Computed values

O vacancy near the interface of La-doped HfO2/SiO2 on Si(001), 0.3 Å into the amorphous SiO2 from interface 3, the second interface of SiO2 with HfO2, total charge +1, reaction: H in the O vacancy → the vacancy + H on a nearby anion by HISS + transition-state theory with a kT/h prefactor (remark: one path at one site in one model; not checked against measurements) => log10 of the ZPE-corrected forward rate constant in s⁻¹ at 125 °C -18.9, log10 of the ZPE-corrected forward rate constant in s⁻¹ at 400 °C -5.7, log10 of the backward rate constant in s⁻¹, including ZPE correction, at 125 °C 9.4, log10 of the backward rate constant in s⁻¹, including ZPE correction, at 400 °C 11.0
an O vacancy near the interface of Si4O5N2 on Si(001), 1.9 Å into the amorphous Si4O5N2 from interface 1, total charge +1, reaction: Si-H-Si → Si-Si + H on a nearby anion by HISS + transition-state theory with a kT/h prefactor (remark: one path at one site in one model; not checked against measurements) => log10 of the ZPE-corrected forward rate constant in s⁻¹ at 125 °C -12.9, log10 of the ZPE-corrected forward rate constant in s⁻¹ at 400 °C -2.1, log10 of the backward rate constant in s⁻¹, including ZPE correction, at 125 °C -18.2, log10 of the backward rate constant in s⁻¹, including ZPE correction, at 400 °C -5.3
V_O near the a-SiO2/a-InGaZnO4 interface, 1.2 Å into the amorphous InGaZnO4 from interface 2, total charge +2, reaction: H in the O vacancy + H on a nearby anion → the vacancy + H2 by r²SCAN + transition-state theory with a kT/h prefactor (remark: one path at one site in one model; the bonds that change differ from those named; may include a change elsewhere in the stack; the reactants have a lower arrangement; not checked against measurements) => log10 of the ZPE-corrected forward rate constant in s⁻¹ at 125 °C 4.3, log10 of the ZPE-corrected forward rate constant in s⁻¹ at 400 °C 8.1
regular Si-O bond near the interface of SiO2 on Si(001), 0.7 Å into the amorphous SiO2 from interface 1, total charge 0, reaction: among the atoms of Si-O + H2O, a step that breaks O-H and forms Si-O and O-H by HSE06 + transition-state theory with a kT/h prefactor (remark: one path at one site in one model; a more direct path may be much lower; the reactants have a lower arrangement; not checked against measurements) => log10 of the ZPE-corrected forward rate constant in s⁻¹ at 125 °C 0.9, log10 of the ZPE-corrected forward rate constant in s⁻¹ at 400 °C 6.0
Si dangling bond (Ge, O, Si back bonds) near the interface in HfO2/SiO2/Si0.5Ge0.5(001) strained to match Si, 0.4 Å into the Si0.5Ge0.5 from interface 4, the lower (001) face of Si0.5Ge0.5 against SiO2, total charge 0, reaction: Si• + H2 → Si-H + H by HISS + transition-state theory with a kT/h prefactor (remark: one path at one site in one model; the released atom ends up bonded, not free; the same calculation in HSE06 missed its lab check) => log10 of the ZPE-corrected forward rate constant in s⁻¹ at 125 °C 2.3, log10 of the ZPE-corrected forward rate constant in s⁻¹ at 400 °C 6.9
Si dangling bond backed by two C and one N near the nitrided SiO2/4H-SiC(11-20) interface, 0.6 Å into the 4H-SiC from interface 2, total charge 0, reaction: Si-H → bare Si + H in a nearby bond by RPBE + transition-state theory with a kT/h prefactor (remark: one path at one site in one model; the bonds that change differ from those named; the same calculation in HSE06 missed its lab check) => log10 of the ZPE-corrected forward rate constant in s⁻¹ at 125 °C -23.8, log10 of the ZPE-corrected forward rate constant in s⁻¹ at 400 °C -8.6, log10 of the backward rate constant in s⁻¹, including ZPE correction, at 125 °C 8.8, log10 of the backward rate constant in s⁻¹, including ZPE correction, at 400 °C 10.7
V_O near the a-HfO2/a-InGaZn4O7 interface, 5.4 Å into the amorphous HfO2 from interface 1, total charge +1, reaction: H in the O vacancy → the vacancy + H on a nearby anion by HSE06 + transition-state theory with a kT/h prefactor (remark: one path at one site in one model; not checked against measurements) => log10 of the ZPE-corrected forward rate constant in s⁻¹ at 125 °C -13.5, log10 of the ZPE-corrected forward rate constant in s⁻¹ at 400 °C -2.5, log10 of the backward rate constant in s⁻¹, including ZPE correction, at 125 °C 9.8, log10 of the backward rate constant in s⁻¹, including ZPE correction, at 400 °C 11.3
an As dangling bond (backed by two Ga) near the interface of Al2O3 on As-terminated GaAs(001), 0.7 Å into the GaAs from interface 1, the upper As-terminated (001) face of GaAs against Al2O3, total charge 0, reaction: among the atoms of As• + HF, a step that breaks As-As, O-Al and F-H and forms As-H, As-As and Al-F by LC-ωPBE + transition-state theory with a kT/h prefactor (remark: one path at one site in one model; a more direct path may be much lower; an end point may not be fully relaxed; may include a change elsewhere in the stack; not checked against measurements) => log10 of the ZPE-corrected forward rate constant in s⁻¹ at 125 °C 4.8, log10 of the ZPE-corrected forward rate constant in s⁻¹ at 400 °C 8.4
SiO2/Si0.75Ge0.25(001) strained to Si, Si dangling bond (backed by two Si and one Ge, a centre of the Pb family) near the interface, 0.9 Å into the Si0.75Ge0.25 from interface 1, total charge 0, reaction: Si-H + HCl → Si-Cl + H2 by r²SCAN + transition-state theory with a kT/h prefactor (remark: one path at one site in one model; not checked against measurements) => log10 of the ZPE-corrected forward rate constant in s⁻¹ at 125 °C 2.8, log10 of the ZPE-corrected forward rate constant in s⁻¹ at 400 °C 7.2, log10 of the backward rate constant in s⁻¹, including ZPE correction, at 125 °C -8.6, log10 of the backward rate constant in s⁻¹, including ZPE correction, at 400 °C 0.4
non-defect In-O bond near the interface of a-In3GaZn2O8 covered by a-Al2O3, 3.3 Å into the amorphous In3GaZn2O8 from interface 2, total charge 0, reaction: among the atoms of In-O + HF, a step that breaks Zn-O and O-H and forms Zn-O, Zn-O and O-H by HISS + transition-state theory with a kT/h prefactor (remark: one path at one site in one model; a more direct path may be much lower; not checked against measurements) => log10 of the ZPE-corrected forward rate constant in s⁻¹ at 125 °C -0.1, log10 of the ZPE-corrected forward rate constant in s⁻¹ at 400 °C 5.4, log10 of the backward rate constant in s⁻¹, including ZPE correction, at 125 °C -4.9, log10 of the backward rate constant in s⁻¹, including ZPE correction, at 400 °C 2.6
regular O atom near the a-HfO2/a-InGaZnO4 interface, 0.7 Å into the amorphous InGaZnO4 from interface 1, total charge +1, reaction: O-H → H on another O, sought towards the channel's middle by HSE06 + transition-state theory with a kT/h prefactor (remark: one path at one site in one model; not checked against measurements) => log10 of the ZPE-corrected forward rate constant in s⁻¹ at 125 °C 5.4, log10 of the ZPE-corrected forward rate constant in s⁻¹ at 400 °C 8.7, log10 of the backward rate constant in s⁻¹, including ZPE correction, at 125 °C 5.5, log10 of the backward rate constant in s⁻¹, including ZPE correction, at 400 °C 8.8
a regular As-As bond near the interface of Al2O3 on As-terminated In0.5Ga0.5As(001), 1.2 Å into the In0.5Ga0.5As from interface 1, the upper As-terminated (001) face of In0.5Ga0.5As against Al2O3, total charge 0, reaction: among the atoms of As-As + H2, a step that breaks As-As and H-H and forms As-H and As-H by HISS + transition-state theory with a kT/h prefactor (remark: one path at one site in one model; a more direct path may be much lower; not checked against measurements) => log10 of the ZPE-corrected forward rate constant in s⁻¹ at 125 °C -1.2, log10 of the ZPE-corrected forward rate constant in s⁻¹ at 400 °C 4.8, log10 of the backward rate constant in s⁻¹, including ZPE correction, at 125 °C 3.5, log10 of the backward rate constant in s⁻¹, including ZPE correction, at 400 °C 7.6
V_O near the a-Al2O3/a-InGa3Zn2O8 interface, 0.3 Å into the amorphous InGa3Zn2O8 from interface 1, total charge +1, reaction: H in the O vacancy → the vacancy + H on a nearby anion by r²SCAN + transition-state theory with a kT/h prefactor (remark: one path at one site in one model; not checked against measurements) => log10 of the ZPE-corrected forward rate constant in s⁻¹ at 125 °C -7.1, log10 of the ZPE-corrected forward rate constant in s⁻¹ at 400 °C 1.3, log10 of the backward rate constant in s⁻¹, including ZPE correction, at 125 °C -6.9, log10 of the backward rate constant in s⁻¹, including ZPE correction, at 400 °C 1.4
threefold-coordinated Si atom with one dangling bond and three N neighbours, near the interface between Si3N4 and the polar faces of Al0.25Ga0.75N, 1.0 Å into the amorphous Si3N4 from interface 2, the N face, (000-1), of Al0.25Ga0.75N against Si3N4, total charge 0, reaction: among the atoms of Si• + HCl, a step that breaks N-Si and Si-H and forms N-H and Si-Cl by r²SCAN + transition-state theory with a kT/h prefactor (remark: one path at one site in one model; a more direct path may be much lower; not checked against measurements) => log10 of the ZPE-corrected forward rate constant in s⁻¹ at 125 °C -1.1, log10 of the ZPE-corrected forward rate constant in s⁻¹ at 400 °C 4.9
an N vacancy near the interface of Al2O3 on GaN(0001), 1.5 Å into the GaN from interface 1, the Ga face, (0001), of GaN against Al2O3, total charge +1, reaction: the N vacancy + H2 → 2 H on its cations by r²SCAN + transition-state theory with a kT/h prefactor (remark: one path at one site in one model; not checked against measurements) => log10 of the ZPE-corrected forward rate constant in s⁻¹ at 125 °C 3.8, log10 of the ZPE-corrected forward rate constant in s⁻¹ at 400 °C 7.7, log10 of the backward rate constant in s⁻¹, including ZPE correction, at 125 °C -9.3, log10 of the backward rate constant in s⁻¹, including ZPE correction, at 400 °C 0.0
non-defect Zn-O bond near the interface of a-InGaZn4O7 covered by a-Al2O3, 0.1 Å into the amorphous InGaZn4O7 from interface 2, total charge 0, reaction: Zn-O + H2 → Zn-H + H-O by HSE06 + transition-state theory with a kT/h prefactor (remark: one path at one site in one model; not checked against measurements) => log10 of the ZPE-corrected forward rate constant in s⁻¹ at 125 °C 1.9, log10 of the ZPE-corrected forward rate constant in s⁻¹ at 400 °C 6.6, log10 of the backward rate constant in s⁻¹, including ZPE correction, at 125 °C -0.2, log10 of the backward rate constant in s⁻¹, including ZPE correction, at 400 °C 5.4